Calculated properties

BaPbAl4O2(BO3)4 (R-3) / HSE06 hybrid DFT / theoretical band-gap energy: 5.96 eV
Sc₁₂Co₆Ge (Im-3) / r2SCAN meta-GGA / K0: 80 GPa
Mn8Ru6Si4Bi5 (Cmmm) / r2SCAN meta-GGA / density ρ: 9.08 g cm⁻³ / energy relative to competing phases: 272 meV atom⁻¹ / cohesive energy of the solid: 4.16 eV/atom / Fermi-level density of states: 0.51 per eV per atom
V2Ru (I4/mmm) / r2SCAN meta-GGA / K0: 253 GPa
NiTi(PO₄)₂ (Pnnm) / r²SCAN+U / V/N: 10.8 A^3/atom
Ac₂PtSn₆ (Cmmm) / r2SCAN meta-GGA / formation energy: -0.61 eV/atom
InS (P-3m1) / r²SCAN+rVV10 / K0: 30 GPa
CaCoSi₂ (Pbcm), (010) surface plane / r2SCAN meta-GGA / NH₃ adsorption energy ΔE_ads in the molecular state from r2SCAN: -0.76 eV